First-principles data

α-cristobalite SiO₂(101) with single silanols (one OH per surface Si) at 4.9 per nm², reaction O-SiMe3* + OH → O-SiMe2(CH2)* + H2O (hydrogen abstraction by a radical; following O-H* + SiMe3(NMe2) → O-SiMe3* + HNMe2; the grafted Si is bonded to one O of the surface), 1.63 nm² cell by ωB97M-V//r2SCAN+rVV10 with a CCSD(T) cluster correction (remark: not checked against measurements) → E_rxn (separated products vs. separated reactants) -0.78 eV, reaction energy to the adsorbed product state, referenced to the separated reactants, before desorption -0.88 eV, desorption energy of the gaseous product 0.10 eV
bare (100) face of TiN, reaction MoO2Cl2 → MoO2Cl* + Cl* at a full inhibitor layer of diethyl sulfide (bound by Et2S → C2H5S* + C2H5*; 2.2 per nm²), less one molecule per cell,, 1.78 nm² cell by r2SCAN+rVV10 (remark: not checked against measurements) → reaction energy before product desorption, relative to the separated reactants -3.92 eV
the reaction CH3C(CH)C(CH3)CHO* → CH3C(C)C(CH3)CHO* + H* on Ru(10-15) by optB88-vdW//rev-vdW-DF2 (remark: not checked against measurements) → energy of reaction with all species adsorbed separately -0.59 eV
clean tungsten (110) surface, reaction MoO2Cl2 → MoO2Cl2* (between the inhibitors) at a full inhibitor layer of pyridine (bound by pyridine → C5H4N* + ½ H2; 4.7 per nm²), 1.48 nm² cell by r2SCAN+rVV10 (remark: not checked against measurements; the inhibitors move aside, over an unknown barrier) → reaction energy before product desorption, relative to the separated reactants -1.96 eV
reaction C2H4* → 2 CH2* on Mo/Si-terminated tetragonal MoSi2(110) by r2SCAN+rVV10//rev-vdW-DF2 (remark: not checked against measurements) → energy of reaction with all species adsorbed separately 0.01 eV
reaction RhCp(CO)* → Rh(Cp)* + CO* on Rh(211) by rev-vdW-DF2 (remark: this method puts whole depositions too far uphill) → energy of reaction with all species adsorbed separately -0.15 eV
clean molybdenum (110) surface, reaction Mo(NtBu)2(NMe2)2 → Mo(NtBu)(NMe2)2* + NtBu* (Mo(NtBu)2(NMe2)2 = bis(tert-butylimido)bis(dimethylamido)molybdenum) at a full inhibitor layer of 3-hexyne (bound by hexyne → C6H9* + ½ H2; 3.3 per nm²), less one molecule per cell,, 1.54 nm² cell by optB88-vdW//r2SCAN+rVV10 (remark: not checked against measurements; the inhibitors move aside, over an unknown barrier) → reaction energy before product desorption, relative to the separated reactants 0.65 eV
amorphous Si₃N₄, surface groups: 4.3 NH₂/nm² + 4.3 NH/nm², reaction [C5H7O2]* + Ru(tmm)(CO)3 → [C5H7O2]Ru(tmm)(CO)2* + CO (Ru(tmm)(CO)3 = tricarbonyl(trimethylenemethane)ruthenium) at a full inhibitor layer of acetylacetone (enol) (bound by Hacac + NH2* → C5H7O2* + NH3; 3.4 per nm²), 1.16 nm² cell by r2SCAN+rVV10 (remark: not checked against measurements; its edge-sharing tetrahedra may be unusually reactive; one patch of a glass that a learned potential made; the slab has a lower form) → reaction energy before product desorption, relative to the separated reactants 0.64 eV, reaction energy including product desorption, relative to the separated reactants 0.80 eV
SiH₂Cl₂* → SiH₂Cl* + Cl* on Ru/Si-terminated RuSi(110) with the CsCl structure by rev-vdW-DF2 (remark: not checked against measurements) → energy of reaction with all species adsorbed separately 0.29 eV
bond scission of adsorbed CHCHCHCCHCO that gives CCHCHCCHCO* and H* on iridium (111) by r2SCAN+rVV10//rev-vdW-DF2 (remark: not checked against measurements) → energy of reaction with all species adsorbed separately 0.11 eV
dissociation step *Al(C₂H₅)₂F → *Al(C₂H₅)F + *C₂H₅ on the (110) facet of NiAl terminated by both Al and Ni by rev-vdW-DF2 (remark: this method puts whole depositions too far uphill) → energy of reaction with all species adsorbed separately 0.09 eV
the reaction SiHI3* → SiI3* + H* on Co/Si-terminated CoSi(100) by optB88-vdW//rev-vdW-DF2 (remark: not checked against measurements; an adsorbate has partly split) → energy of reaction with all species adsorbed separately 0.02 eV
the reaction Co(iPr-amd)2* → Co(CH3CH(CH2)NC(CH3)NCH(CH3)CH3)(iPr-amd)* + H* on Co(0001), iPr-amd: N,N'-diisopropylacetamidinate by rev-vdW-DF2 (remark: this method puts whole depositions too far uphill) → energy of reaction with all species adsorbed separately -0.56 eV
a-TiO₂ with a surface OH coverage of 4.1 per nm², reaction [C6H6N]* + TiCl4 → Cl* + [C6H6N]TiCl3 at a full inhibitor layer of aniline (bound by aniline + OH* → C6H6N* + H2O; 2.7 per nm²), 1.46 nm² cell by HSE06-D3(BJ)//r2SCAN+rVV10 (remark: not checked against measurements; in the adsorbed product the ligand only bridges to the surface; one patch of a glass that a learned potential made) → reaction energy before product desorption, relative to the separated reactants -1.31 eV
H-passivated Ge(100)-2×1 with each dimer atom bonded to one H, reaction Ge-H* + Ge2H6 → Ge-GeH3* + GeH4, 1.28 nm² cell by rev-vdW-DF2//r2SCAN+rVV10 (remark: not checked against measurements) → reaction energy before product desorption, relative to the separated reactants -0.43 eV, reaction energy including product desorption, relative to the separated reactants -0.30 eV, desorption energy of the gaseous by-product 0.13 eV
splitting of CH₂N(CH₂)CHC(CH₂)O* into co-products CH₂NCHC(CH₂)O* and CH₂* on the (111) face of copper by rev-vdW-DF2 (remark: not checked against measurements) → energy of reaction with all species adsorbed separately 0.67 eV
Si₀.₅Ge₀.₅(100)-p(2×2) (bare surface, buckled dimers), reaction B2H6 → B2H5* + H*, 1.22 nm² cell by rev-vdW-DF2//r2SCAN+rVV10 (remark: not checked against measurements; one random arrangement of the alloy; other bonds change too) → reaction energy before product desorption, relative to the separated reactants -1.08 eV
the reaction TiF2* → TiF* + F* on Al-terminated γ-TiAl(110) by r2SCAN+rVV10//rev-vdW-DF2 (remark: this method puts whole depositions too far uphill; the energy of spin polarization is rev-vdW-DF2's; the slab's lower magnetic state isn't used) → energy of reaction with all species adsorbed separately 0.99 eV
bare Pt(111), reaction MoO2Cl2 → MoO2Cl* + Cl* at a full inhibitor layer of butanethiol (bound by BuSH → C4H9S* + ½ H2; 5.4 per nm²), 1.67 nm² cell by rev-vdW-DF2//r2SCAN+rVV10 (remark: not checked against measurements) → reaction energy before product desorption, relative to the separated reactants 0.99 eV
reaction Ni(cyclo[CCHCHCHCH])* → Ni* + cyclo[CCHCHCHCH]* on Ni/Si-terminated NiSi(111) by rev-vdW-DF2 (remark: this method puts whole depositions too far uphill) → energy of reaction with all species adsorbed separately 0.21 eV
otherwise bare Si(001)-(2×1), reaction SiH2Cl* → SiHCl* + H* (decomposition of an adsorbed fragment; the group's H moves to a surface Si atom that is bonded to its site, and its Si atom bonds to a surface Si atom that is bonded to its site) at neighbouring atoms of two dimers in one row (Si-SiH2Cl and Si-Cl), 2.36 nm² cell by rev-vdW-DF2//r2SCAN+rVV10 (remark: not checked against measurements; a bare dimer is flat rather than buckled in some state) → Δ_rE -0.10 eV
the reaction AlI3* → AlI2* + I* on Al/Co-terminated CoAl(110) by r2SCAN+rVV10//rev-vdW-DF2 (remark: this method puts whole depositions too far uphill; an adsorbate has partly split; a bond is so stretched that an adsorbate may be little more than its pieces; the slab's lower magnetic state isn't used) → energy of reaction with all species adsorbed separately -0.61 eV
surface reaction CH₃CHCH₂* → CH₂CHCH₂* + H* on the Si-terminated PtSi(011) surface (axes b < a < c) by rev-vdW-DF2 (remark: not checked against measurements) → energy of reaction with all species adsorbed separately -0.04 eV
acac ligand loss from AlH₂(acac)* to give AlH₂* and acac* on RhAl(110) with Al/Rh termination, acac: acetylacetonate by RPBE//rev-vdW-DF2 (remark: this method puts whole depositions too far uphill) → energy of reaction with all species adsorbed separately 2.36 eV